Relaxed structures from a DFT study of the gas-phase reaction MoH2Cp2 + Si(NH2)(OSiH3)3 → MoH(NH2)Cp2 + SiH(OSiH3)3; second reactant: a molecular model of an amino group on oxide, surface modeled: silicon oxynitride

They can include metastable forms and fragments. Learned potentials proposed many of the starting structures.

The reactants' complex (10 C, 23 H, 1 Mo, 1 N, 3 O and 4 Si atoms, singlet), relaxed in ωB97X-D3(BJ):
42
pbc="F F F"
Mo 1.682 -0.44 0.876
C 0.975 -2.634 1.11
H 0.133 -2.931 1.732
C 2.326 -2.508 1.542
H 2.704 -2.739 2.536
C 3.093 -2.092 0.403
H 4.171 -1.949 0.383
C 2.21 -1.949 -0.719
H 2.482 -1.683 -1.739
C 0.904 -2.294 -0.266
H 0.003 -2.287 -0.877
C 1.549 1.551 2.048
H 0.767 1.783 2.769
C 1.51 1.861 0.663
H 0.683 2.347 0.149
C 2.718 1.403 0.065
H 2.998 1.524 -0.979
C 3.508 0.812 1.106
H 4.51 0.405 0.988
C 2.78 0.893 2.339
H 3.119 0.573 3.322
H 0.343 -0.052 -0.037
H 0.425 -0.524 1.983
N -1.911 1.257 1.099
H -1.16 0.76 1.555
H -2.568 1.694 1.722
Si -2.33 0.893 -0.497
O -1.281 1.457 -1.609
Si -0.229 0.881 -2.725
H -0.718 1.279 -4.072
H 1.103 1.499 -2.513
H -0.112 -0.596 -2.682
O -2.446 -0.716 -0.773
Si -2.878 -2.007 0.137
H -4.353 -2.054 0.31
H -2.43 -3.233 -0.57
H -2.238 -1.957 1.476
O -3.771 1.607 -0.772
Si -4.412 2.367 -2.077
H -4.106 1.617 -3.323
H -3.871 3.745 -2.195
H -5.883 2.433 -1.89

The reactants' complex (10 C, 23 H, 1 Mo, 1 N, 3 O and 4 Si atoms, singlet), relaxed in ωB97X-D3(BJ):
42
pbc="F F F"
Mo 1.61 -0.904 0.598
C 0.319 -2.45 1.742
H -0.308 -2.195 2.594
C 1.692 -2.823 1.801
H 2.283 -2.949 2.706
C 2.118 -3.063 0.452
H 3.105 -3.409 0.152
C 1.013 -2.822 -0.43
H 0.995 -2.95 -1.511
C -0.095 -2.449 0.385
H -1.089 -2.197 0.02
C 2.178 1.121 -0.376
H 1.445 1.778 -0.841
C 2.876 0.056 -1.015
H 2.81 -0.208 -2.068
C 3.717 -0.551 -0.025
H 4.415 -1.368 -0.2
C 3.526 0.129 1.223
H 4.047 -0.06 2.159
C 2.574 1.164 0.986
H 2.212 1.875 1.726
H 0.262 -0.205 -0.088
H 0.851 -0.169 1.902
N -0.87 2.191 0.964
H -1.078 3.015 1.502
H -0.231 1.546 1.405
Si -1.901 1.669 -0.269
O -2.65 0.259 0.087
Si -3.161 -0.451 1.472
H -3.427 -1.882 1.178
H -2.129 -0.358 2.535
H -4.411 0.189 1.956
O -3.007 2.849 -0.481
Si -3.709 3.464 -1.833
H -4.144 2.37 -2.74
H -4.891 4.255 -1.412
H -2.759 4.346 -2.558
O -1.165 1.431 -1.703
Si -0.83 0.208 -2.741
H 0.618 0.211 -3.056
H -1.583 0.451 -4
H -1.226 -1.114 -2.201
